First-principles data

## aqueous cleavage of the Si-Si bond of SiH3-SiH3 (a cluster model of silicon) by HF with HCl, direct reaction with 1 M pre-associated etchant without forming an adduct, 3 extra explicit solvent waters
ωB97M-V/SMD//B3LYP-D4 results
remark: this method missed its lab check; the change with temperature is unreliable
Gibbs energy barrier at 80 °C (largest rise from the reactants or any minimum reached first): 121.6 kJ/mol
log10 of the Eyring rate per bond in s⁻¹ (80 °C, 1 mol/L of preassociated etchant): -5.1

## Si-O cleavage by aqueous HO2⁻ (O-O bond preserved) in a SiF3-OSi(OH)3 cluster representing SiO2, 3 extra explicit H2O, [etchant] = 1 M, associative pathway
ωB97M-V/SMD//B3LYP-D4 results
remark: this method missed its lab check; the change with temperature is unreliable
Gibbs energy barrier at 80 °C (largest rise from the reactants or any minimum reached first, even off the path): 60.8 kJ/mol
log10 of the Eyring rate per bond in s⁻¹ (80 °C, 1 mol/L of etchant): 3.9

## aqueous cleavage of the Si-H bond of SiH(SiH3)2-H (a cluster model of silicon) by two HF, 1 M pre-complexed etchant, +3 explicit H2O, associative route
ωB97M-V/SMD//B3LYP-D4 results
remark: this method missed its lab check; the change with temperature is unreliable
Gibbs energy barrier at 80 °C (largest rise from the reactants or any minimum reached first): 102.9 kJ/mol
log10 of the Eyring rate per bond in s⁻¹ (80 °C, 1 mol/L of preassociated etchant): -2.4

## HCl-induced Hf–O bond scission in HfF3-OSi(OH)3 (a cluster representing hafnium silicate) in water, via initial addition of the incoming ligand to the metal, 1 M etchant as a preformed complex, 3 added explicit waters
ωB97M-V/SMD//B3LYP-D4 results
remark: this method missed its lab check; the change with temperature is unreliable; the metal has fewer neighbors than in many solids, so may react far more easily than its film; the metal may hold too few waters; ωB97M-V's barriers on metals are below measured ones; forms with a further bridge, which can be much lower, were left out
Gibbs energy barrier at 80 °C (largest rise from the reactants or any minimum reached first): 24.6 kJ/mol
log10 of the Eyring rate per bond in s⁻¹ (80 °C, 1 mol/L of preassociated etchant): 9.2

## acid hydrolysis of the In–Sb bond in the InSb cluster model In(OH)2(H2O)-SbH2 by aqueous H3O⁺, 3 more waters included explicitly, 1 mol dm⁻³ etchant, proceeds by hydrolysis
ωB97M-V/SMD//B3LYP-D4 results
remark: this method missed its lab check; the change with temperature is unreliable; the metal has fewer neighbors than in many solids, so may react far more easily than its film; the metal may hold too few waters; ωB97M-V's barriers on metals are below measured ones
Gibbs energy barrier at 80 °C (largest rise from the reactants or any minimum reached first): 124.8 kJ/mol
log10 of the Eyring rate per bond in s⁻¹ (80 °C, 1 mol/L of etchant): -5.6
Gibbs energy barrier at 160 °C (largest rise from the reactants or any minimum reached first): 124.9 kJ/mol
log10 of the Eyring rate per bond in s⁻¹ (160 °C, 1 mol/L of etchant): -2.1

## the aqueous cleavage of the Si-N bond of Si(NHSiH3)(NH2)2-NH2 (a cluster model of silicon nitride) by HF with H3O⁺, 3 further explicit waters, etchant at 1 mol/L, its parts already together, associative path
ωB97M-V/SMD//B3LYP-D4 results
remark: this method missed its lab check; the change with temperature is unreliable; ωB97M-V's Si-N barriers are far below those from measured etch rates
Gibbs energy barrier at 80 °C (largest rise from the reactants or any minimum reached first): 30.4 kJ/mol
log10 of the Eyring rate per bond in s⁻¹ (80 °C, 1 mol/L of preassociated etchant): 8.4

## aqueous Ge–Si oxidation reaction between H2O2 and the Ge(SiH3)(OH)2–SiH3 molecular cluster model of SiGe, 1 further explicit water, etchant at 1 mol/L, multistep oxidation
ωB97M-V/SMD//B3LYP-D4 results
remark: this method missed its lab check; the change with temperature is unreliable; ωB97M-V's barriers for Ge and SiGe are far above those from measured etch rates
Gibbs energy barrier at 80 °C (largest rise from the reactants or any minimum reached first): 109.5 kJ/mol
log10 of the Eyring rate per bond in s⁻¹ (80 °C, 1 mol/L of etchant): -3.3

## aqueous Si–Si hydrolysis of the silicon model cluster SiH(SiH3)(OH)–SiH3, 3 additional explicit water molecules, pure water, associative mechanism
ωB97M-V/SMD//B3LYP-D4 results
remark: this method missed its lab check; the change with temperature is unreliable
Gibbs energy barrier at 80 °C (largest rise from the reactants or any minimum reached first): 109.0 kJ/mol
log10 of the Eyring rate per bond in s⁻¹ (80 °C, in pure water): -3.3
Gibbs energy barrier at 160 °C (largest rise from the reactants or any minimum reached first): 122.4 kJ/mol
log10 of the Eyring rate per bond in s⁻¹ (160 °C, in pure water): -1.8

## the aqueous cleavage of the Si-O bond of Si(OH)2F-OSiH3 (a cluster model of SiO2) by water, 3 further explicit waters, in pure water, associative path
ωB97M-V/SMD//B3LYP-D4 results
remark: this method missed its lab check; the change with temperature is unreliable
Gibbs energy barrier at 80 °C (largest rise from the reactants or any minimum reached first): 61.4 kJ/mol
log10 of the Eyring rate per bond in s⁻¹ (80 °C, in pure water): 3.8
Gibbs energy barrier at 160 °C (largest rise from the reactants or any minimum reached first): 75.6 kJ/mol
log10 of the Eyring rate per bond in s⁻¹ (160 °C, in pure water): 3.8

## reaction [GeF4–F]⁻(aq) + H2O (Ge–F bond scission), 3 additional explicit water molecules, pure water, associative mechanism
ωB97M-V/SMD//B3LYP-D4 results
remark: this method missed its lab check; the change with temperature is unreliable
Gibbs energy barrier at 80 °C (largest rise from the reactants or any minimum reached first): 62.4 kJ/mol
log10 of the Eyring rate per bond in s⁻¹ (80 °C, in pure water): 3.6
Gibbs energy barrier at 160 °C (largest rise from the reactants or any minimum reached first): 63.8 kJ/mol
log10 of the Eyring rate per bond in s⁻¹ (160 °C, in pure water): 5.3

## W-O bond breaking by OH⁻(aq) in WO3 modeled as a WO2(OH)-OWO2OH cluster, 4 more waters included explicitly, 1 mol dm⁻³ etchant, proceeds by hydrolysis
ωB97M-V/SMD//B3LYP-D4 results
remark: this method missed its lab check; the change with temperature is unreliable; the metal has fewer neighbors than in many solids, so may react far more easily than its film; the metal may hold too few waters; ωB97M-V's barriers on metals are below measured ones; forms with a further bridge, which can be much lower, were left out
Gibbs energy barrier at 80 °C (largest rise from the reactants or any minimum reached first): 56.0 kJ/mol
log10 of the Eyring rate per bond in s⁻¹ (80 °C, 1 mol/L of etchant): 4.6

## aqueous cleavage of the Si-O bond of Si(OH)3-OH by F⁻ with NH4⁺, 1 M pre-complexed etchant, +3 explicit H2O, associative route
ωB97M-V/SMD//B3LYP-D4 results
remark: this method missed its lab check; the change with temperature is unreliable
Gibbs energy barrier at 80 °C (largest rise from the reactants or any minimum reached first): 60.6 kJ/mol
log10 of the Eyring rate per bond in s⁻¹ (80 °C, 1 mol/L of preassociated etchant): 3.9

## acid hydrolysis of the Hf–O bond in the HfO2 cluster model Hf(OH)3-OHf(OH)3 by aqueous H3O⁺, no further explicit waters, etchant at 1 mol/L, hydrolysis
ωB97M-V/SMD//B3LYP-D4 results
remark: this method missed its lab check; the change with temperature is unreliable; the metal has fewer neighbors than in many solids, so may react far more easily than its film; the metal may hold too few waters; with so few waters the separated reactants lie too high, so the etchant seems too reactive; ωB97M-V's barriers on metals are below measured ones; forms with a further bridge, which can be much lower, were left out
Gibbs energy barrier at 80 °C (largest rise from the reactants or any minimum reached first): 68.1 kJ/mol
log10 of the Eyring rate per bond in s⁻¹ (80 °C, 1 mol/L of etchant): 2.8
Gibbs energy barrier at 160 °C (largest rise from the reactants or any minimum reached first): 69.7 kJ/mol
log10 of the Eyring rate per bond in s⁻¹ (160 °C, 1 mol/L of etchant): 4.5

## the aqueous cleavage of the Si-Si bond of Si(OH)2-Si on an edge of a ten-atom cage cut from silicon and capped with H, as on a (100) face (a cluster model of silicon) by OH⁻, 3 further explicit waters, etchant at 1 mol/L, associative path
ωB97M-V/SMD//B3LYP-D4 results
remark: this method missed its lab check; the change with temperature is unreliable
Gibbs energy barrier at 80 °C (largest rise from the reactants or any minimum reached first): 63.1 kJ/mol
log10 of the Eyring rate per bond in s⁻¹ (80 °C, 1 mol/L of etchant): 3.5

## oxidative reaction between the HO2⁻ ion and the Ge–H bond of Ge(SiH3)3–H (model cluster for SiGe) in aqueous medium, +3 explicit H2O, 1 M etchant, 1-step oxidation
ωB97M-V/SMD//B3LYP-D4 results
remark: this method missed its lab check; the change with temperature is unreliable; probably too high, as this functional overestimates saddles with a long O-O bond; ωB97M-V's barriers for Ge and SiGe are far above those from measured etch rates
Gibbs energy barrier at 80 °C (largest rise from the reactants or any minimum reached first): 135.0 kJ/mol
log10 of the Eyring rate per bond in s⁻¹ (80 °C, 1 mol/L of etchant): -7.1

## Al-O bond breaking by H2PO4⁻(aq) in Al2O3 modeled as an Al(OH)2(H2O)-OAl(OH)2(H2O) cluster, microsolvated by 3 extra waters, 1 mol/L etchant, metal binds the entering ligand first
ωB97M-V/SMD//B3LYP-D4 results
remark: this method missed its lab check; the change with temperature is unreliable; the metal has fewer neighbors than in many solids, so may react far more easily than its film; the metal may hold too few waters; ωB97M-V's barriers on metals are below measured ones; forms with a further bridge, which can be much lower, were left out
Gibbs energy barrier at 80 °C (largest rise from the reactants or any minimum reached first): 39.9 kJ/mol
log10 of the Eyring rate per bond in s⁻¹ (80 °C, 1 mol/L of etchant): 7.0
Gibbs energy barrier at 160 °C (largest rise from the reactants or any minimum reached first): 41.1 kJ/mol
log10 of the Eyring rate per bond in s⁻¹ (160 °C, 1 mol/L of etchant): 8.0